Simulation summary

* cubic SiN2 in Pa-3, No. 205, substitutional ruthenium on the silicon site (Ru_Si), 25% Ru doping: PBEsol+DMFT largest persistent d-electron local moment in the paramagnet 1.497 μ_B, largest instantaneous d-shell moment m_inst 1.994 μ_B
* Al3As2Sb in P63mc, neutral Al vacancy (next to 4 As), 48-atom cell: HSEsol (remark: doubtful: the moment doesn't fit the electron count, so bands are partly filled on this k-mesh) computed largest spacing between adjacent energy levels near the Fermi level 0.622 eV, computed energy gap between occupied and unoccupied states 0.000 eV, total magnetization of the cell 2 μ_B, maximum atom-resolved spin moment 0.248 μ_B
* orthorhombic Zr3RhN (zirconium rhodium nitride) in Cmcm, No. 63, (110)-oriented surface, d_slab = 6.2 Å: MGGAC work function φ 3.05 eV
* tetragonal V2S (vanadium sulfide) in P4/nmm, No. 129, 2D sheet, 3-layer: vdW-DF2 work function φ 4.62 eV
* tetragonal La2AsSe in P4/mmm, No. 123, (110)-oriented surface, d_slab = 6.1 Å: PBEsol work function φ 2.87 eV
* orthorhombic Ga5NAs4 in Imm2, No. 44, neutral arsenic-on-gallium antisite (As_Ga) (next to 4 As), relative to the pure elements, supercell of 30 atoms: PET-OMat-S (machine-learned potential) formation energy 1.74 eV
* tetragonal intermetallic BaZn3Ga4 in P4/mmm, No. 123: HSE06 (remark: doubtful) DOS within ~0.4 eV of EF 0.314 states/eV per atom
* LaZnSi in P63/mmc, Li substituting for Zn, 1 in 12: HSE06 ΔE_sub 0.53 eV
* SrGeSe3 in C2/m, (001) surface, 9.4 Å film: r²SCAN ⟨dNN⟩ 2.490 angstrom, distance between the top and bottom atomic planes of the slab 7.453 angstrom, smallest interatomic separation 2.290 angstrom
* TiPt5P in P4/mmm, neutral Ti vacancy, 28-atom cell, from the pure elements: PBEsol formation energy 2.59 eV
* Sn3Se4 in R-3m, neutral O interstitial, 28-atom cell, Se-rich: SevenNet-0 (machine-learned potential) (remark: doubtful: it includes the strain energy of another functional's geometry) formation energy 0.05 eV
* monoclinic In2GaTeSe2 in Cm, No. 8, 2D sheet, 1L: LDA computed VBM–CBM gap 1.28 eV
* trigonal Sc2TiB6 (scandium titanium boride) in P-31m, No. 162, substitutional lutetium on the scandium site (Lu_Sc), substitution level 1/12: HSE06 ΔE_sub 0.90 eV
* tetragonal intermetallic TaWMo2 in P4/mmm, No. 123, neutral tungsten vacancy (V_W), periodic cell with 32 atoms: r²SCAN DOS within ~0.4 eV of EF 0.616 states/eV per atom
* tetragonal titanium disulphide in I4_1/amd, No. 141, substitutional phosphorus on the sulfur site (P_S), substitution level 1/32: r2SCAN-L (remark: doubtful: it includes the strain energy of another functional's geometry) ΔE_sub 2.33 eV
* ScFeAl2 in P4/mmm: r²SCAN DOS within ~0.2 eV of EF 0.417 states/eV per atom, ⟨vF⟩ 4.287 10⁵ m/s, spin polarisation near the Fermi level 5.19 %, maximum atom-resolved spin moment 2.341 μ_B
* YScGe2 in Pmc21: TM DOS within ~0.4 eV of EF 0.494 states/eV per atom
* Hf3Se in I-4, (100) surface, 10.8 Å film: AM05 (remark: doubtful: it includes the strain energy of another functional's geometry) surface energy per unit area 2.03 J m⁻²
* trigonal Zr2Ta2AlC3 (zirconium tantalum aluminum carbide) in P3m1, No. 156, neutral aluminum-on-tantalum antisite (Al_Ta) (site 4 of 4), periodic cell with 48 atoms: r2SCAN+SOC DOS within ~0.4 eV of EF 0.348 states/eV per atom
* monoclinic Ti3Co2Pd2As4 (titanium cobalt palladium arsenide) in Pm, No. 6, substitutional gold on the palladium site (Au_Pd) (10-fold site), substitution level 1/6: r²SCAN unit-cell edge length a 6.294 angstrom, unit cell dimension b 3.778 angstrom, lattice parameter c 7.198 angstrom, doped-site bond distance d_avg, averaged over the 10 nearest neighbours 2.813 angstrom, lattice volume change on a per-atom basis 0.773 %
* trigonal Pd2SnSe3 (palladium tin selenide) in P-3m1, No. 164, (0001)-oriented surface, d_slab = 15.0 Å: r2SCAN+SOC computed VBM–CBM gap 0.00 eV
* Sn2TeSeO10 in C2: HSE06 ρ 4.691 g/cm3, ⟨dNN⟩ 1.780 angstrom, unit-cell edge length a 7.041 angstrom, unit cell dimension b 9.132 angstrom, lattice parameter c 7.258 angstrom, conventional unit cell angle β 113.6 °
* tetragonal intermetallic Ba2ZnIn in I4/mmm, No. 139: PBEsol unit-cell edge length a 5.786 angstrom, lattice parameter c 8.210 angstrom, ρ 5.496 g/cm3, ⟨dNN⟩ 3.547 angstrom, average distance from Zn to its 8 nearest neighbors 3.547 angstrom
* Zr2SnPtS8 in P-3m1, V substituting for Pt, 1 in 4: r2SCAN+rVV10 computed energy gap between occupied and unoccupied states 0.000 eV
* Ca3Zn8In3 in C2/m, neutral In vacancy (8-fold site), 28-atom cell: PBEsol DOS within ~0.4 eV of EF 0.446 states/eV per atom
* tetragonal MgCu2SiS4 in I-42m, No. 121, substitutional antimony on the silicon site (Sb_Si), substitution level 1/4: WC (remark: doubtful: it includes the strain energy of another functional's geometry) ΔE_sub 2.53 eV
* monoclinic HfGeN2O in Cc, No. 9, (010)-oriented surface, d_slab = 6.2 Å: HSE06 (remark: doubtful: the cells may differ in a second way, such as a distortion that only some of them made, so their differences needn't come from the stated change) computed VBM–CBM gap 3.16 eV
* monoclinic Ca2MnBiO6 (calcium manganese bismuth oxide) in C2/m, No. 12: AM05 (remark: doubtful: it includes the strain energy of another functional's geometry) formation energy -2.02 eV atom⁻¹
* trigonal TiNb3C2P2 in P3m1, No. 156, (11-20)-oriented surface, d_slab = 6.5 Å: r2SCAN+SOC DOS within ~0.2 eV of EF 0.561 states/eV per atom
* orthorhombic KLi2Sb (potassium lithium antimonide) in Pmmn, No. 59: HSE06 computed VBM–CBM gap 1.47 eV
* Cd5HgS4Te2 in P1, As substituting for S (site 3 of 4), 1 in 16: HSE06 computed largest spacing between adjacent energy levels near the Fermi level 0.763 eV, computed energy gap between occupied and unoccupied states 0.000 eV
* Heusler TiCo2Al in Fm-3m, No. 225, substitutional tantalum on the cobalt site (Ta_Co), 25% Ta doping: PBEsol DOS within ~0.4 eV of EF 0.931 states/eV per atom, total magnetization of the cell 0.000 μ_B, maximum atom-resolved spin moment 0.000 μ_B